{"compound": "a-InGaZnO4 at a low density of 5.24 g/cm³", "system": "O atom (bonded to 1 In and 3 Zn; 3.11 Å from the defect) at an O vacancy holding one H (charge -1; as H on metal; the missing O was bonded to 2 In and 2 Zn; nearest metals Zn at 2.1 Å, In at 2.2 Å, In at 2.3 Å, Zn at 2.3 Å and Ga at 3.4 Å)", "method": "DFT-r2SCAN", "remark": "not checked against measurements; a learned potential made the glass; it may ionize in a larger cell; metals trap two of the electrons, and in HSE06 such forms are almost never as stable as charge +1; without the cell's charged background, about 0.2 eV higher per unit of positive charge; with the core hole its sign may differ", "O 1s XPS binding energy shift (initial-state approximation) referenced to the mean of all O sites in the defect-free film [eV]": 0.03, "defect-induced initial-state shift in the O 1s binding energy of the same atom [eV]": 0.07}